[r2SCAN+rVV10] GeH4 on clean hexagonal La2O3(0001), 0.83 intact molecules per nm²: shortest bond from adsorbate H to surface La = 2.81 Å, largest change in Ge-H bond length on adsorption = 0.008 Å